Sn5Ge7 (Cm) by MACE-MPA-0 (machine-learned potential) -> polycrystalline shear modulus in the Voigt-Reuss-Hill approximation 22.57 GPa, Hill Young's modulus EH 59.16 GPa
MoSSe, sheet, -2% biaxial strain in its plane by PBE (remark: doubtful) -> VBM depth below vacuum 5.14 eV
C16 Zr₂Rh, -2.25% biaxial strain parallel to (001), zero out-of-plane strain by PBEsol (remark: without LO-TO splitting) -> ω_max(Γ) 222 cm^-1
C (Fd3̄m) by GW (G₀W₀@PBE) -> calculated band gap Eg 5.56 eV; vs observed: band gap 5.4 eV (diamond, 0 K)
SrAg₄As₂ (R3̄m) by revPBE -> calculated band gap Eg 0.00 eV
SnSi₄Ge₅ (Imm2) by PBEsol -> calculated direct gap Eg,dir 0.231 eV
Na3LiCl3I (R3m), +2% biaxial strain in the (0001) plane, other dimensions held by SevenNet-l3i5+D3(BJ) (machine-learned potential) -> strain energy per atom 3.419 meV/atom, mean in-plane stress σ∥ (positive = tensile) 1.139 GPa
CdZnS₂ (P4̄m2), -3% (001) biaxial strain by PET-MAD-S 1.6 (machine-learned potential) -> atomic volume 21.8 Å3/atom
Ta₄SeTe, 2D slab, uniaxial ΔL/L0 = +0.75% along the in-plane direction orthogonal to a shortest lattice vector by PBE -> ⟨dNN⟩ 2.821 Å, z_max − z_min of the atomic positions 7.534 Å, minimum first-shell distance around Se 2.717 Å, maximum first-shell bond length around selenium 2.845 Å, in-plane strain perpendicular to the loading direction -0.270 %
body-centered cubic W by PW91 -> bulk modulus B0 302 GPa; vs observed: bulk modulus 323 GPa (bcc)
SnSi3 (P-4m2), +0.75% uniaxial strain along [110] by PET-OMat-S (machine-learned potential) -> strain energy per atom 0.365 meV/atom, uniaxial stress (+ tensile, − compressive) 0.645 GPa
Cd₃S₂Se (P3m1), -2% (0001) biaxial strain by PBE -> ε⊥ (normal to the (0001) plane) 1.688 %